Calculated properties

GaMoO3 in P6_3/mmc by r2SCAN+U -> density ρ 6.33 g/cm³, energy relative to the most stable decomposition products -7 meV per atom